First-principles data

gas-phase reaction BH2(iBu) → BH3 + Me2C=CH2
functional: ωB97M-V//PBE0-D3(BJ)
remark: not checked against measurements
reaction enthalpy change, ΔH_rxn (298 K): 123.1 kJ/mol
ΔrG (298 K, 1 bar): 83 kJ/mol
ΔrG (500 K, 1 bar): 55 kJ/mol
ΔrG (700 K, 1 bar): 27 kJ/mol

HfO2 (space group No. 29), point defect C_O, charge -1, spin 1/2, on the O site with 4 Hf at a mean 2.18 Å, about C1 symmetry, nucleus: Hf with 6 O at 2.05 to 2.26 Å and 1 C at 2.13 Å, 2.13 Å from the atom with the most spin
functional: r2SCAN on HSE06 geometries
remark: the electron may be partly the host's own; the isotropic part lacks core polarization
isotropic hyperfine coupling constant of ¹⁷⁷Hf: 1.77 MHz
b(¹⁷⁷Hf) in A∥ = a + 2b: 2.59 MHz

amorphous In-Ga-Zn oxide (In:Ga:Zn = 2:1:3), O atom (bonded to 1 Ga and 3 Zn; 2.73 Å from the defect) at interstitial H (charge -1; as H on metal; nearest metals Ga at 1.6 Å, Ga at 2.0 Å, Zn at 2.6 Å, Zn at 3.1 Å and In at 3.3 Å)
functional: DFT-r2SCAN
remark: such values missed their lab check; a learned potential made the glass; usually not the lowest form at this charge
¹⁷O QCC (C_Q): 2.32 MHz
asymmetry parameter η of the electric field gradient tensor: 0.67

Ga2O3 with an amorphous structure, O atom (neighbours Ga at 1.90 Å (which has 4 O), Ga at 1.91 Å (5 O), Ga at 1.95 Å (4 O); 2.4 Å from the defect) at interstitial H (charge 0; as H on metal; nearest metals Ga at 1.8 Å, Ga at 1.9 Å, Ga at 2.4 Å, Ga at 2.9 Å and Ga at 3.0 Å)
functional: HSE06 on r2SCAN geometries
remark: a learned potential made the glass; the structure isn't a minimum in HSE06; this form is never the stable one in HSE06
s-channel spin population in the atom's projector augmented-wave sphere: 0.007 electrons
p-projected spin density integrated over the atomic PAW sphere: 0.060 electrons

O-deficient, Ba-doped monoclinic ZrO2 (P21/c), 3.12% of cation sites holding Ba and 1.56% of O sites empty for charge neutrality, epitaxially strained to the (001) plane of the polar phase at +2% biaxial strain, in its own lowest-energy orientation, single Zr31BaO63 SQS
functional: r2SCAN+rVV10
crystal volume per cation-sublattice site: 35.51 Å³
mean in-plane stress (tensile positive): -0.5 GPa

the aqueous cleavage of the Si-C bond of SiF3-CH3 (a cluster model of a low-k organosilicate) by acid hydrolysis with H3O⁺, 1 further explicit water, etchant at 1 mol/L, associative path
functional: ωB97M-V/SMD//B3LYP-D4
remark: this method missed its lab check; no saddle was found, so a constrained structure stands in for it; with so few waters the separated reactants lie too high, so the etchant seems too reactive
electronic energy of the first transition state (Si-O bond formation) relative to the separated reactants: 33.1 kJ/mol

SiGe (F-43m) with Sb on 6.25% of the Ge sites (1.5×10²¹ cm⁻³), ordered alloy, periodic array of neutral dopants, at the undoped r2SCAN lattice, no spin-orbit coupling
functional: TASK on r2SCAN geometries
remark: the same calculation in HSE06 missed its lab check
calculated bandgap shift of the undoped host with the same number of added electrons and a uniform compensating background: -0.048 eV

gas-phase reaction Ge2H6 + HF → GeH2(GeH3)F + H2
functional: CCSD(T)//PBE0-D3(BJ)
remark: not checked against measurements; the barrier from the reactants' complex may be much higher
apparent enthalpy barrier of the single step at 298 K, relative to infinitely separated reactants: 171.2 kJ/mol

clean Ru(0001), reaction [C2H3N3]* + Ru(tmm)(CO)3 → [C2H3N3]Ru(tmm)(CO)2* + CO (Ru(tmm)(CO)3 = tricarbonyl(trimethylenemethane)ruthenium) at a full inhibitor layer of 1,2,4-triazole (bound by triazole → C2H3N3*; 3.8 per nm²), slab cell with a surface area of 1.57 nm²
functional: r2SCAN+rVV10
remark: not checked against measurements; the separated products may be too high
reaction energy from the separated reactants to the separated products: 0.73 eV

the reaction MoO2Cl2* + H* → MoO2Cl* + HCl* on Mo(321)
functional: harmonic transition-state theory on r2SCAN+rVV10//rev-vdW-DF2
remark: the same calculation in rev-vdW-DF2 missed its lab check on barriers; probably too high; only an estimate, as no saddle converged
log10 k_fwd (s⁻¹ per site, unit coverages) at 200 °C: -14.5
log10 k_fwd (s⁻¹ per site, unit coverages) at 300 °C: -9.3
log10 k_fwd (s⁻¹ per site, unit coverages) at 400 °C: -5.6
log10 of the reverse reaction rate per site in s⁻¹ at unit coverages and 300 °C: 10.1

Si–Ge bond cleavage in Si(GeH3)2F-GeH3 (a cluster model of SiGe) by OH⁻ in aqueous solution, associative attack at 1 molar etchant, with 3 more water molecules included explicitly
functional: PBE0-D3(BJ)/SMD//B3LYP-D4
remark: this method missed its lab check; the change with temperature is unreliable; ωB97M-V's barriers for Ge and SiGe are far above those from measured etch rates
log10(k_Eyring/s⁻¹) per bond at 80 °C with 1 mol/L etchant: 5.8

the gas-phase dissociative ionization e⁻ + SnH2(NH2) → SnH(NH2)⁺ + H + 2 e⁻
functional: ωB97M-V//ωB97X-D3(BJ)
remark: not checked against measurements
minimum energy thermochemically required for the reaction at 0 K: 9.98 eV

free pair of neutral iron and molybdenum atoms, most stable electronic state found, plus sign indicates excess positive charge on the Mo side
functional: scalar-relativistic r2SCAN
dipole moment μ at an interatomic distance of 1.2 Å: 0.56 D
dipole moment μ at an interatomic distance of 1.3 Å: 0.65 D
dipole moment μ at an interatomic distance of 1.4 Å: 0.76 D
dipole moment μ at an interatomic distance of 1.5 Å: 0.86 D
dipole moment μ at an interatomic distance of 1.6 Å: 0.92 D
dipole moment μ at an interatomic distance of 1.8 Å: 1.02 D

otherwise H-covered Si(001)-2×1, reaction GeH4(g) → GeH3* + H* (dissociative adsorption) at the two atoms of one dimer (bare Si and bare Si), 2.36 nm² cell
functional: transition-state theory on RPBE//r2SCAN+rVV10
remark: r2SCAN+rVV10 missed its lab check on barriers
base-10 logarithm of the per-site rate (s⁻¹, per free site) of barrier crossing from the gas at 1 Torr and 400 °C: -0.5
base-10 logarithm of the per-site rate (s⁻¹, per free site) of barrier crossing from the gas at 1 Torr and 600 °C: 0.3
base-10 logarithm of the per-site rate (s⁻¹, per free site) of barrier crossing from the gas at 1 Torr and 800 °C: 0.9
base-10 logarithm of the per-site rate (s⁻¹, per free site) of barrier crossing from the gas at 1 Torr and 1000 °C: 1.3

unsupported (011) nanosheet comprising 8 cationic layers of orthorhombic Pca21-Hf0.5Zr0.5O2, polarization along c, Hf and Zr on alternating planes, (1×2) surface cell of 75 Å² with 1 OH⁻ bound to the positive side and 1 H⁺ to the negative side
functional: r2SCAN+rVV10
remark: not checked against measurements
ECN of cation layer 1 from the P+ surface: 5.7
ECN of cation layer 2 from the P+ surface: 6.6
ECN of cation layer 3 from the P+ surface: 6.3
ECN of cation layer 4 from the P+ surface: 6.6
ECN of cation layer 5 from the P+ surface: 6.5
ECN of cation layer 6 from the P+ surface: 6.4

F at the Σ9 (114)[1-10] symmetric tilt grain boundary in bcc W, one solute atom per 0.85 nm²
functional: DFT-r2SCAN
remark: only its sign was checked against measurements
Rice-Wang strengthening energy per solute atom (positive = strengthening, negative = embrittling), solute in its most stable site on either fracture surface: -3.82 eV
areal change in separation energy caused by the solute, for the most favorable site on either fracture surface: -0.72 J m⁻²